compound  space group  theory  result
Ti₂GaAl₃  R3̄m  DFT-r2SCAN  mass per unit volume 4.368 g/cc; average distance from each atom to its closest neighbor 2.686 Å; lattice constant a 5.120 Å; cell length c 12.38 Å; Ti-site bond length averaged over the 16 nearest neighbours 3.022 Å
Zr₂V₆SiGe₃  C2  DFT-PBEsol  mass per unit volume 6.766 g/cc; average distance from each atom to its closest neighbor 2.522 Å; lattice constant a 8.577 Å; lattice parameter b 8.147 Å; cell length c 5.157 Å; β (conventional cell) 90.03 deg
TiWO₄  C2/m  DFT-r2SCAN  mass per unit volume 6.631 g/cc; average distance from each atom to its closest neighbor 1.887 Å; lattice constant a 12.44 Å; lattice parameter b 3.944 Å; cell length c 6.425 Å; β (conventional cell) 110.0 deg
Ta₃WGe₃  R3m  DFT-r2SCAN  mass per unit volume 13.41 g/cc; average distance from each atom to its closest neighbor 2.750 Å; lattice constant a 2.942 Å; cell length c 46.80 Å; Ge-site bond length averaged over the 6 nearest neighbours 2.763 Å
CdNbO₃  R3̄  DFT-PBEsol  mass per unit volume 5.781 g/cc; average distance from each atom to its closest neighbor 2.003 Å; lattice constant a 5.259 Å; cell length c 18.23 Å; Cd-site bond length averaged over the 3 nearest neighbours 2.387 Å
TiAu₄Zn₃  Cmmm  DFT-PBEsol  mass per unit volume 13.70 g/cc; average distance from each atom to its closest neighbor 2.706 Å
AgZrP₂  P4/nmm  DFT-r2SCAN  mass per unit volume 6.367 g/cc; average distance from each atom to its closest neighbor 2.673 Å; lattice constant a 3.712 Å; cell length c 9.881 Å; Ag-site bond length averaged over the 8 nearest neighbours 2.676 Å
CaPb2O5  P-1  DFT-r2SCAN  mass per unit volume 7.487 g/cc; average distance from each atom to its closest neighbor 2.154 Å; lattice constant a 5.700 Å; lattice parameter b 6.385 Å; cell length c 7.759 Å; mean distance between the Pb site and its first-shell neighbors 2.168 Å
Sn₉Si₂C  P3m1  DFT-r2SCAN  mass per unit volume 5.388 g/cc; average distance from each atom to its closest neighbor 2.576 Å; lattice constant a 4.320 Å; cell length c 21.68 Å; mean distance between the Sn site and its first-shell neighbors 2.703 Å
Ba2Pt3HgSn4  P-4m2  DFT-r2SCAN  mass per unit volume 10.13 g/cc; average distance from each atom to its closest neighbor 2.905 Å; lattice constant a 4.822 Å; cell length c 10.83 Å; Hg-site bond length averaged over the 4 nearest neighbours 2.821 Å
La2Ru3CoAl4  P-4m2  DFT-r2SCAN  mass per unit volume 6.621 g/cc; average distance from each atom to its closest neighbor 2.592 Å; lattice constant a 4.429 Å; cell length c 9.562 Å; Al-site bond length averaged over the 5 nearest neighbours 2.500 Å
Al₂GaN₂As  I4mm  DFT-r2SCAN  mass per unit volume 5.011 g/cc; average distance from each atom to its closest neighbor 2.041 Å; lattice constant a 3.084 Å; cell length c 15.79 Å; N-site bond length averaged over the 6 nearest neighbours 2.220 Å